Si, Zr$_\text{Si}$ center; r2SCAN; nearest-neighbour Zr–Si distance, charge state +2 2.60 Å; Zr displacement from the ideal lattice site, charge state +2 0.95 Å; nearest-neighbour Zr–Si distance, charge state +1 2.57 Å; Zr displacement from the ideal lattice site, charge state +1 0.89 Å; nearest-neighbour Zr–Si distance, charge state 0 2.52 Å; Zr displacement from the ideal lattice site, charge state 0 0.95 Å